First-principles data

HSE12s predicts that the (10-10) surface of PdNiGe (space group P-62m) (21.5 Å film) has a work function of 4.63 eV.
r2SCAN-L gives Cd substituting for Si in Y5Si3 (space group P63/mcm) (16.7% Cd) a mean density of states in a window of roughly ±0.4 eV centred on EF of 0.743 states/eV per atom.
PET-OMat-S (machine-learned potential) predicts that a neutral Al vacancy (next to 6 Al, 3 Ga and 3 Zn) in Zn2Ga2Al3 (space group P-1) (28-atom cell, from the pure elements) (remark: doubtful: it relaxed to a cell whose proportions differ from the given one's by over 8%) has a formation enthalpy of 0.25 eV.
r2SCAN+SOC gives Sr substituting for Ca (Sr_Ca) in tetragonal CaMgNiGe2 (space group I-4m2, tetragonal) (sublattice concentration 1/5) a mean density of states in a window of roughly ±0.4 eV centred on EF of 0.479 states/eV per atom.
DFT-HSE06 gives S substituting for O (S_O) (next to 4 Y) in rhombohedral Y6TaO12 (space group R-3, rhombohedral) (with 8.33% sulfur) a mean density of states in a window of roughly ±0.4 eV centred on EF of 0.138 states/eV per atom.
rev-vdW-DF2 predicts that Sn substituting for Hf (Sn_Hf) in orthorhombic HfTe5 (space group Cmcm, orthorhombic) (sublattice concentration 1/6) (remark: doubtful) has a substitution energy of 3.25 eV.
WC predicts that cubic Nb6InGa (space group Pm-3, cubic) has an enthalpy of formation of -0.10 eV atom⁻¹.
DFT-PBEsol predicts that Sn substituting for Cu in AgCu2PS4 (space group Pmn21) (1 in 8) (remark: doubtful) has a calculated maximum bandgap in the neighbourhood of the Fermi energy of 0.376 eV.
r2SCAN+SOC gives a neutral In-site vacancy (V_In) (next to 1 As and 3 Sb) in rhombohedral In4NAs2Sb (space group R3m, rhombohedral) (supercell of 32 atoms) a mean density of states in a window of roughly ±0.4 eV centred on EF of 0.245 states/eV per atom.
DFT-HSE06 gives rhombohedral LiDySe2 (space group R-3m, rhombohedral) a calculated band gap of 0.00 eV.
DFT-r2SCAN predicts that Zr3Ni4Si4 (space group Immm) has a theoretical density of 6.620 g/cm3, an average nearest-neighbour interatomic distance of 2.460 Å, a unit-cell parameter a of 3.856 Å, a lattice parameter b of 6.366 Å, a length of lattice vector c of 12.69 Å and a mean Zr–neighbor distance (6 nearest neighbors) of 2.772 Å.
DFT-PBEsol gives the (010) facet of monoclinic MgY2F8 (space group C2/m, monoclinic) (d_slab = 10.5 Å) an E_surf of 0.64 J m⁻².
DFT-r2SCAN predicts that the (10-10) facet of hexagonal Nb2FeGa3 (space group P63/mmc, hexagonal) (d_slab = 8.7 Å) (remark: doubtful) has a net spin moment of 0.29 μB per atom.
DFT-PBEsol gives a neutral H interstitial in CaCuF6 (space group R-3) (32-atom cell, from the pure elements) a formation enthalpy of -2.68 eV.
WC gives a neutral Ga-on-In antisite (site 2 of 3) in In3GaAl2P6 (space group Pm) (24-atom cell, from the pure elements) (remark: doubtful: it includes the strain energy of another functional's geometry) a formation enthalpy of -0.34 eV.
DFT-r2SCAN gives orthorhombic Au4InSn2 (space group Pbam, orthorhombic) (remark: doubtful) a mean density of states in a window of roughly ±0.4 eV centred on EF of 0.296 states/eV per atom.
DFT-r2SCAN predicts that a neutral Y-on-Rh antisite defect (Y_Rh) (9-fold site) in triclinic Y3Rh4In7 (space group P-1, triclinic) (supercell size: 28 atoms, reference: pure elements) has a formation enthalpy of 1.95 eV.
vdW-DF gives the (100) facet of tetragonal Ba2InO3Cl (space group P4/nmm, tetragonal) (d_slab = 4.2 Å) an E_vac − E_VBM of 4.88 eV.
HISS predicts that Pt6Cu2Zn (space group Fmmm) has a mean density of states in a window of roughly ±0.4 eV centred on EF of 0.469 states/eV per atom.
DFT-HSE06 predicts that Te substituting for I in Mo3S3I (space group R-3) (1 in 4) has a substitution energy of 0.70 eV.
DFT-PBEsol predicts that the (001) facet of orthorhombic V2Pd3 (space group Cmcm, orthorhombic) (d_slab = 8.7 Å) has a mean density of states in a window of roughly ±0.2 eV centred on EF of 1.221 states/eV per atom.
SevenNet-0 (machine-learned potential) predicts that Li substituting for Mo (Li_Mo) in A15 Mo3Ge (sublattice concentration 1/24) has a substitution energy of -0.13 eV.
DFT-HSE06 predicts that the (10-10) facet of trigonal Au3Bi5Sb (space group P31m, trigonal) (d_slab = 11.7 Å) (remark: doubtful: it includes the strain energy of another functional's geometry) has an E_surf of 0.41 J m⁻².
DFT (LDA) predicts that As substituting for N (site 2 of 2) in orthorhombic BeSiN2 (space group Pna21) (1 in 32) has a calculated maximum bandgap in the neighbourhood of the Fermi energy of 3.613 eV and a calculated HOMO-LUMO energy gap ΔEHL of 3.613 eV.